At the level of a mean-field microkinetic model on r²SCAN+rVV10//rev-vdW-DF2 (worse than guessing on published processes), the thermal ALD cycle Pt(CH2CHCH2)2 / purge / HCOOH / purge for Pt on Pt(111) (doses: 10 Pa for 2 s then 100 Pa for 10 s, with 5 s purges) (remark: this model missed its lab check; the precursor already loosens a ligand as it lands; the model has no sink for the precursor's carbon, so any that stays limits growth; no growth of Pt, with solid C favoured; that may be false, as this functional puts deposition too far uphill; a gap in growth may be false, as a full layer can jam in the model) shows a net growth per cycle (GPC) of Pt at 300 °C of 0.0050 atoms/nm².